* a-Ga-Zn-O (cation ratio Ga:Zn = 2:1), Ga atom (bonded to 4 O; 3.62 Å from the defect) at an O vacancy holding one H (charge +1; as H on metal; the missing O was bonded to 2 Ga and 1 Zn; nearest metals Ga at 1.6 Å, Zn at 2.4 Å, Ga at 2.4 Å, Ga at 3.1 Å and Ga at 3.1 Å): r2SCAN (remark: not checked against measurements; a learned potential made the glass; without the cell's charged background, about 0.2 eV higher per unit of positive charge; with the core hole its sign may differ) Ga 1s binding energy shift without final-state effects, relative to the Ga average in the defect-free film -0.38 eV, initial-state Ga 1s core-level binding energy shift relative to the same atom in the defect-free structure 0.12 eV
* a-In-Ga-O (cation ratio In:Ga = 1:2), Ga atom (bonded to 4 O; to 5 O without the defect; 2.81 Å from the defect) at interstitial H (charge -1; as a hydroxyl; nearest metals Ga at 2.4 Å, In at 2.7 Å, Ga at 2.8 Å, Ga at 3.1 Å and Ga at 3.2 Å): r2SCAN (remark: not checked against measurements; a learned potential made the glass; metals trap two of the electrons, and in HSE06 such forms are almost never as stable as charge +1; includes a lasting rearrangement of the glass; without the cell's charged background, about 0.2 eV higher per unit of positive charge; with the core hole its sign may differ) Ga 1s binding energy shift without final-state effects, relative to the Ga average in the defect-free film 0.10 eV, initial-state Ga 1s core-level binding energy shift relative to the same atom in the defect-free structure 0.43 eV
* amorphous oxide with a metal composition of In:Ga:Zn = 2:3:1, Ga atom (neighbours O at 1.83, 1.84 and 1.95 Å; H at 1.52 Å; nearest metal In at 3.11 Å; 1.52 Å from the defect) at an O vacancy holding two H (charge 0; as two H on metals; the missing O was bonded to 2 In and 2 Ga; nearest metals Ga at 2.2 Å, In at 2.3 Å, In at 2.4 Å, Ga at 2.5 Å and In at 3.4 Å): r2SCAN (remark: not checked against measurements; a learned potential made the glass; with the core hole its sign may differ) Ga 1s binding energy shift without final-state effects, relative to the Ga average in the defect-free film 0.08 eV, initial-state Ga 1s core-level binding energy shift relative to the same atom in the defect-free structure -0.18 eV
* amorphous Ga-Zn oxide (Ga:Zn = 1:1), Ga atom (bonded to 4 O; 3.11 Å from the defect) at interstitial H (charge +1; as a hydroxyl; nearest metals Ga at 2.4 Å, Zn at 2.6 Å, Ga at 2.7 Å, Zn at 2.9 Å and Ga at 3.1 Å): r2SCAN (remark: not checked against measurements; a learned potential made the glass; without the cell's charged background, about 0.2 eV higher per unit of positive charge; with the core hole its sign may differ) Ga 1s binding energy shift without final-state effects, relative to the Ga average in the defect-free film -0.25 eV, initial-state Ga 1s core-level binding energy shift relative to the same atom in the defect-free structure 0.10 eV
* amorphous oxide with a metal composition of In:Ga:Zn = 3:2:1, Ga atom (bonded to 5 O; 3.79 Å from the defect) at an O vacancy holding two H (charge 0; as two H on metals; the missing O was bonded to 2 In and 2 Ga; nearest metals Ga at 1.6 Å, Ga at 1.9 Å, In at 2.9 Å, In at 3.4 Å and In at 3.5 Å): r2SCAN (remark: not checked against measurements; a learned potential made the glass; includes a lasting rearrangement of the glass; with the core hole its sign may differ) Ga 1s binding energy shift without final-state effects, relative to the Ga average in the defect-free film 0.01 eV, initial-state Ga 1s core-level binding energy shift relative to the same atom in the defect-free structure 0.44 eV
* amorphous Ga-Zn oxide (Ga:Zn = 1:2), Ga atom (bonded to 4 O; to 5 O without the defect; 1.90 Å from the defect) at an O vacancy (charge 0; the missing O was bonded to 2 Ga and 2 Zn; nearest metals Ga at 1.5 Å, Zn at 1.5 Å, Ga at 1.9 Å, Zn at 2.9 Å and Ga at 3.5 Å): r2SCAN (remark: not checked against measurements; a learned potential made the glass; with the core hole its sign may differ) Ga 1s binding energy shift without final-state effects, relative to the Ga average in the defect-free film 0.37 eV, initial-state Ga 1s core-level binding energy shift relative to the same atom in the defect-free structure 0.17 eV
* amorphous oxide with a metal composition of In:Ga:Zn = 1:3:2, Ga atom (with a share of the trapped electrons; neighbours O at 1.88, 1.90 and 2.03 Å; nearest metal Zn at 2.47 Å; 1.57 Å from the defect) at an O vacancy with one H 3.9 Å away (charge -1; as H on metal; the missing O was bonded to 1 Ga and 3 Zn; the metals nearest to the vacant site are Ga at 1.6 Å, Zn at 1.6 Å, Ga at 2.0 Å, Ga at 3.2 Å and Ga at 3.3 Å): r2SCAN (remark: not checked against measurements; a learned potential made the glass; it may ionize in a larger cell; metals trap two of the electrons, and in HSE06 such forms are almost never as stable as charge +1; without the cell's charged background, about 0.2 eV higher per unit of positive charge; with the core hole its sign may differ) Ga 1s binding energy shift without final-state effects, relative to the Ga average in the defect-free film -0.34 eV, initial-state Ga 1s core-level binding energy shift relative to the same atom in the defect-free structure -0.22 eV
* a-In-Ga-O (cation ratio In:Ga = 1:5), Ga atom (bonded to 4 O; 3.82 Å from the defect) at an O vacancy (charge 0; the missing O was bonded to 3 Ga; nearest metals Ga at 1.5 Å, Ga at 1.5 Å, Ga at 3.4 Å, Ga at 3.7 Å and Ga at 3.7 Å): r2SCAN (remark: not checked against measurements; a learned potential made the glass; includes a lasting rearrangement of the glass; with the core hole its sign may differ) Ga 1s binding energy shift without final-state effects, relative to the Ga average in the defect-free film 0.30 eV, initial-state Ga 1s core-level binding energy shift relative to the same atom in the defect-free structure 0.05 eV
* amorphous oxide with a metal composition of In:Ga:Zn = 1:1:2, Ga atom (bonded to 4 O; 3.89 Å from the defect) (the lower in shift of 2 such) at an O vacancy holding one H (charge +1; as H on metal; the missing O was bonded to 1 In and 2 Zn; nearest metals Zn at 1.9 Å, Zn at 1.9 Å, In at 2.8 Å, Ga at 3.2 Å and Ga at 3.4 Å): r2SCAN (remark: not checked against measurements; a learned potential made the glass; without the cell's charged background, about 0.2 eV higher per unit of positive charge; with the core hole its sign may differ) Ga 1s binding energy shift without final-state effects, relative to the Ga average in the defect-free film -0.21 eV, initial-state Ga 1s core-level binding energy shift relative to the same atom in the defect-free structure -0.07 eV
* amorphous In-Ga-Zn oxide (In:Ga:Zn = 1:1:4), Ga atom (bonded to 4 O; 3.32 Å from the defect) at interstitial H (charge -1; as H on metal; nearest metals Zn at 1.6 Å, Ga at 2.2 Å, Ga at 2.6 Å, Ga at 3.0 Å and Zn at 3.1 Å): r2SCAN (remark: not checked against measurements; a learned potential made the glass; usually not the lowest form at this charge; includes a lasting rearrangement of the glass; without the cell's charged background, about 0.2 eV higher per unit of positive charge; with the core hole its sign may differ) Ga 1s binding energy shift without final-state effects, relative to the Ga average in the defect-free film -0.09 eV, initial-state Ga 1s core-level binding energy shift relative to the same atom in the defect-free structure 0.04 eV
* amorphous oxide with a metal composition of In:Ga:Zn = 1:4:1, Ga atom (bonded to 5 O; 2.84 Å from the defect) at an O vacancy holding one H (charge +1; as H on metal; the missing O was bonded to 1 In, 1 Ga and 1 Zn; nearest metals Ga at 2.1 Å, Zn at 2.1 Å, In at 2.7 Å, Ga at 2.7 Å and Zn at 3.1 Å): r2SCAN (remark: not checked against measurements; a learned potential made the glass; without the cell's charged background, about 0.2 eV higher per unit of positive charge; with the core hole its sign may differ) Ga 1s binding energy shift without final-state effects, relative to the Ga average in the defect-free film 0.17 eV, initial-state Ga 1s core-level binding energy shift relative to the same atom in the defect-free structure 0.24 eV
* amorphous Ga-Zn oxide (Ga:Zn = 5:1), Ga atom (bonded to 4 O; to 5 O without the defect; 1.93 Å from the defect) at an O vacancy (charge +2; the missing O was bonded to 3 Ga; nearest metals Ga at 1.8 Å, Ga at 1.9 Å, Ga at 2.6 Å, Ga at 3.2 Å and Ga at 3.3 Å): r2SCAN (remark: not checked against measurements; a learned potential made the glass; includes a lasting rearrangement of the glass; without the cell's charged background, about 0.2 eV higher per unit of positive charge; with the core hole its sign may differ) Ga 1s binding energy shift without final-state effects, relative to the Ga average in the defect-free film 0.21 eV, initial-state Ga 1s core-level binding energy shift relative to the same atom in the defect-free structure 0.18 eV
* amorphous oxide with a metal composition of In:Ga:Zn = 1:2:1, Ga atom (bonded to 4 O; 3.07 Å from the defect) at an O vacancy (charge 0; the missing O was bonded to 1 In, 1 Ga and 1 Zn; nearest metals Ga at 1.7 Å, Zn at 1.7 Å, In at 2.9 Å, Ga at 3.1 Å and Ga at 3.2 Å): r2SCAN (remark: not checked against measurements; a learned potential made the glass; includes a lasting rearrangement of the glass; with the core hole its sign may differ) Ga 1s binding energy shift without final-state effects, relative to the Ga average in the defect-free film 0.10 eV, initial-state Ga 1s core-level binding energy shift relative to the same atom in the defect-free structure 0.09 eV
* a-InGaZnO$_4$ obtained at a quenching rate of 3 K ps⁻¹, Ga atom (bonded to 5 O; to 4 O without the defect; 2.34 Å from the defect) at interstitial H (charge +1; as a hydroxyl; nearest metals Ga at 2.3 Å, Ga at 2.6 Å, In at 2.8 Å, Zn at 2.9 Å and In at 3.0 Å): r2SCAN (remark: not checked against measurements; a learned potential made the glass; includes a lasting rearrangement of the glass; without the cell's charged background, about 0.2 eV higher per unit of positive charge; with the core hole its sign may differ) Ga 1s binding energy shift without final-state effects, relative to the Ga average in the defect-free film 0.06 eV, initial-state Ga 1s core-level binding energy shift relative to the same atom in the defect-free structure 0.09 eV
* a-In-Ga-O (cation ratio In:Ga = 3:1), Ga atom (bonded to 5 O; 3.73 Å from the defect) at an O vacancy holding two H (charge 0; as two H on metals; the missing O was bonded to 3 In and 1 Ga; nearest metals Ga at 2.1 Å, In at 2.2 Å, In at 2.2 Å, In at 2.3 Å and In at 3.6 Å): r2SCAN (remark: not checked against measurements; a learned potential made the glass; with the core hole its sign may differ) Ga 1s binding energy shift without final-state effects, relative to the Ga average in the defect-free film -0.12 eV, initial-state Ga 1s core-level binding energy shift relative to the same atom in the defect-free structure -0.03 eV
* Ga$_2$O$_3$ with an amorphous structure, Ga atom (with a share of the trapped electrons; neighbours O at 1.88, 1.95 and 1.97 Å; nearest metal Ga at 2.42 Å; 1.38 Å from the defect) at an O vacancy with one H 2.1 Å away (charge -1; as H on metal; the missing O was bonded to 3 Ga; the metals nearest to the vacant site are Ga at 1.4 Å, Ga at 1.6 Å, Ga at 2.2 Å, Ga at 3.2 Å and Ga at 3.6 Å): r2SCAN (remark: not checked against measurements; a learned potential made the glass; metals trap two of the electrons; without the cell's charged background, about 0.2 eV higher per unit of positive charge; with the core hole its sign may differ) Ga 1s binding energy shift without final-state effects, relative to the Ga average in the defect-free film 0.16 eV, initial-state Ga 1s core-level binding energy shift relative to the same atom in the defect-free structure 0.06 eV
* amorphous In-Ga-Zn oxide (In:Ga:Zn = 5:1:6), Ga atom (bonded to 5 O; 3.66 Å from the defect) at an O vacancy with one H 2.7 Å away (charge -1; as H on metal; the missing O was bonded to 1 In and 3 Zn; the metals nearest to the vacant site are Zn at 1.6 Å, Zn at 1.8 Å, In at 2.0 Å, Zn at 2.2 Å and Zn at 3.1 Å): r2SCAN (remark: not checked against measurements; a learned potential made the glass; it may ionize in a larger cell; metals trap two of the electrons, and in HSE06 such forms are almost never as stable as charge +1; without the cell's charged background, about 0.2 eV higher per unit of positive charge; with the core hole its sign may differ) Ga 1s binding energy shift without final-state effects, relative to the Ga average in the defect-free film -0.07 eV, initial-state Ga 1s core-level binding energy shift relative to the same atom in the defect-free structure -0.11 eV
* amorphous oxide with a metal composition of In:Ga:Zn = 2:1:3, Ga atom (bonded to 4 O; 3.76 Å from the defect) at an O vacancy holding one H (charge -1; as H on metal; the missing O was bonded to 2 In and 1 Ga; nearest metals In at 1.9 Å, Ga at 1.9 Å, In at 2.4 Å, Zn at 2.6 Å and Zn at 3.3 Å): r2SCAN (remark: not checked against measurements; a learned potential made the glass; it may ionize in a larger cell; metals trap two of the electrons, and in HSE06 such forms are almost never as stable as charge +1; without the cell's charged background, about 0.2 eV higher per unit of positive charge; with the core hole its sign may differ) Ga 1s binding energy shift without final-state effects, relative to the Ga average in the defect-free film -0.20 eV, initial-state Ga 1s core-level binding energy shift relative to the same atom in the defect-free structure -0.06 eV
* amorphous oxide with a metal composition of In:Ga:Zn = 1:3:6, Ga atom (bonded to 4 O; 2.59 Å from the defect) at interstitial H (charge +1; as a hydroxyl; nearest metals Zn at 2.4 Å, Zn at 2.4 Å, Zn at 2.5 Å, Ga at 2.6 Å and Zn at 2.6 Å): r2SCAN (remark: not checked against measurements; a learned potential made the glass; without the cell's charged background, about 0.2 eV higher per unit of positive charge; with the core hole its sign may differ) Ga 1s binding energy shift without final-state effects, relative to the Ga average in the defect-free film -0.03 eV, initial-state Ga 1s core-level binding energy shift relative to the same atom in the defect-free structure -0.11 eV
* a-In-Ga-O (cation ratio In:Ga = 1:1), Ga atom (neighbours O at 1.82, 1.91, 1.94 and 2.03 Å; H at 1.62 Å; nearest metal Ga at 2.99 Å; 1.62 Å from the defect) at interstitial H (charge -1; as H on metal; nearest metals Ga at 1.6 Å, In at 2.0 Å, Ga at 2.7 Å, In at 2.7 Å and Ga at 3.3 Å): r2SCAN (remark: not checked against measurements; a learned potential made the glass; usually not the lowest form at this charge; without the cell's charged background, about 0.2 eV higher per unit of positive charge; with the core hole its sign may differ) Ga 1s binding energy shift without final-state effects, relative to the Ga average in the defect-free film -0.17 eV, initial-state Ga 1s core-level binding energy shift relative to the same atom in the defect-free structure -0.17 eV
* amorphous In-Ga-Zn oxide (In:Ga:Zn = 3:1:1), Ga atom (neighbours O at 1.82, 1.84, 1.84 and 1.88 Å; nearest metal Ga at 3.08 Å), defect-free, quenched sample 6: r2SCAN (remark: not checked against measurements; a learned potential made the glass) Ga 1s binding energy shift without final-state effects, relative to the Ga average in the defect-free film -0.25 eV